According to LDA, ordered Ge<sub>2.5</sub>Si<sub>0.5</sub>N<sub>4</sub> [F-43m] (+1.5% [001] uniaxial strain, lateral dimensions fixed) has a hole effective mass (harmonic mean over directions) of 0.714 m₀. At the MS2 level, Ba<sub>2</sub>ZrPbO<sub>6</sub> [I4/m] (remark: doubtful) shows a hole effective mass (harmonic mean over directions) of 2.557 m₀. According to rev-vdW-DF2, Pb<sub>2</sub>CdAs<sub>2</sub> [Cmc2<sub>1</sub>] has a hole effective mass (harmonic mean over directions) of 0.248 m₀. According to LDA, ordered MoS<sub>0.5</sub>Se<sub>1.5</sub> [P3m1] (+3.6% [0001] uniaxial strain, lateral dimensions fixed) has a hole effective mass (harmonic mean over directions) of 1.402 m₀. At the LDA level, HfSnGe<sub>2</sub>O<sub>8</sub> [Cmm2] ((010)-plane biaxial strain: -1.2%) shows a hole effective mass (harmonic mean over directions) of 1.653 m₀. At the r2SCAN level, Mg2CdZnO4 [Cm] shows a hole effective mass (harmonic mean over directions) of 0.962 m₀. According to PBE, LaLuY<sub>2</sub>O<sub>6</sub> [P3m1] has a hole effective mass (harmonic mean over directions) of 1.216 m₀. At the r2SCAN level, ordered ScIn<sub>0.5</sub>Ga<sub>0.5</sub>O<sub>3</sub> [R3] ((0001)-plane biaxial strain: +1%) (remark: doubtful) shows a hole effective mass (harmonic mean over directions) of 2.343 m₀. At the PW91 level, NaMgHCl<sub>2</sub> [P2/m] shows a hole effective mass (harmonic mean over directions) of 1.820 m₀. According to PBE+D3(BJ), MgCdZnSe<sub>3</sub> [P3m1] (at the lattice parameters of MgCdZnS<sub>3</sub>) has a hole effective mass (harmonic mean over directions) of 0.324 m₀. According to PBEsol, ScAlIn<sub>2</sub>O<sub>6</sub> [R3] (-4.5% [0001] uniaxial strain, lateral dimensions fixed) (remark: doubtful) has a hole effective mass (harmonic mean over directions) of 3.020 m₀. At the PBEsol level, ordered Mg<sub>0.2</sub>Zn<sub>0.8</sub>O [P3m1] (uniaxial strain ε = +2% along [1-100]) shows a hole effective mass (harmonic mean over directions) of 0.670 m₀, a total energy per atom referenced to zero strain of 1.701 meV atom⁻¹ and a uniaxial tensile stress (negative in compression) of 2.499 GPa. At the r2SCAN level, Al3As2Sb [Cm] (+3% biaxial strain in the (001) plane) shows a hole effective mass (harmonic mean over directions) of 0.253 m₀, a total energy per atom referenced to zero strain of 16.64 meV atom⁻¹ and an average in-plane stress (σ<sub>xx</sub> + σ<sub>yy</sub>)/2 (tensile > 0) of 3.463 GPa. At the PBE+D3(BJ) level, HfSnSe<sub>4</sub> [P-3m1] (remark: doubtful: the gap is so narrow that the bands may be inverted) shows a hole effective mass (harmonic mean over directions) of 0.509 m₀. At the PBEsol level, ordered Hf<sub>0.5</sub>Ti<sub>0.5</sub>SnO<sub>4</sub> [P3m1] (uniaxial strain ε = +0.5% along [0001]) shows a hole effective mass (harmonic mean over directions) of 3.001 m₀, a total energy per atom referenced to zero strain of 0.119 meV atom⁻¹ and a uniaxial tensile stress (negative in compression) of 0.272 GPa. According to WC, KScZn<sub>2</sub>F<sub>8</sub> [Cm] has a hole effective mass (harmonic mean over directions) of 5.834 m₀. At the PBEsol level, ScAlN2 [Cm] (-1% biaxial strain in the (010) plane) shows a hole effective mass (harmonic mean over directions) of 2.815 m₀. According to PBE, ordered W<sub>0.75</sub>Mo<sub>0.25</sub>Se<sub>1.5</sub>Te<sub>0.5</sub> [Pm] ((001)-plane biaxial strain: -2.4%) has a hole effective mass (harmonic mean over directions) of 0.612 m₀. At the PBEsol level, ordered Hf<sub>0.25</sub>Zr<sub>0.5</sub>Ti<sub>0.25</sub>O<sub>2</sub> [I-42m] (uniaxial strain ε = +1% along [110]) shows a hole effective mass (harmonic mean over directions) of 1.604 m₀, a total energy per atom referenced to zero strain of -0.080 meV atom⁻¹ and a uniaxial tensile stress (negative in compression) of -0.136 GPa. According to PBE, ordered Hf<sub>0.75</sub>Zr<sub>0.25</sub>O<sub>2</sub> [P-42m] (remark: doubtful) has a hole effective mass (harmonic mean over directions) of 1.300 m₀. According to PBE, matlockite (PbFCl) (at 2 gigapascals) (remark: doubtful) has a hole effective mass (harmonic mean over directions) of 0.953 m₀. At the PBE level, TiSnS<sub>4</sub> [P-3m1] shows a hole effective mass (harmonic mean over directions) of 0.742 m₀. At the TPSS level, BaPbSn<sub>2</sub>O<sub>6</sub> [P4/mmm] (at 15 gigapascals) (remark: doubtful) shows a hole effective mass (harmonic mean over directions) of 1.305 m₀. According to PBEsol, BaSrAsI [R3m] (remark: doubtful) has a hole effective mass (harmonic mean over directions) of 0.633 m₀. According to PBE+D3(BJ), Ir2ClBr5 [Amm2] has a hole effective mass (harmonic mean over directions) of 2.836 m₀. At the PBE level, HfZr3S8 [Amm2] shows a hole effective mass (harmonic mean over directions) of 0.383 m₀. At the PBEsol level, Ge<sub>2</sub>NPO [Cc] (+3.6% (001) biaxial strain, out-of-plane dimension fixed) (remark: doubtful) shows a hole effective mass (harmonic mean over directions) of 2.047 m₀ and a total energy per atom referenced to zero strain of 14.66 meV atom⁻¹. At the r2SCAN+D4 level, β-quartz silicon(IV) oxide (+2% (11-20) biaxial strain, out-of-plane dimension fixed) (remark: doubtful) shows a hole effective mass (harmonic mean over directions) of 2.779 m₀. At the SCAN level, SnSi<sub>2</sub>C<sub>3</sub> [I-4m2] ((001)-plane biaxial strain: +1.2%) shows a hole effective mass (harmonic mean over directions) of 0.420 m₀, a total energy per atom referenced to zero strain of 3.838 meV atom⁻¹ and an average in-plane stress (σ<sub>xx</sub> + σ<sub>yy</sub>)/2 (tensile > 0) of 4.230 GPa. According to WC, Ba<sub>3</sub>Ti<sub>2</sub>ZrO<sub>9</sub> [Cmmm] (remark: doubtful) has a hole effective mass (harmonic mean over directions) of 1.271 m₀. According to PBEsol+U, ordered Cd<sub>0.5</sub>Zn<sub>0.5</sub>Se [P-4m2] has a hole effective mass (harmonic mean over directions) of 0.193 m₀. At the PBEsol level, BaPbS<sub>2</sub> [R-3m] (-3% [11-20] uniaxial strain, lateral dimensions fixed) (remark: doubtful) shows a hole effective mass (harmonic mean over directions) of 0.335 m₀.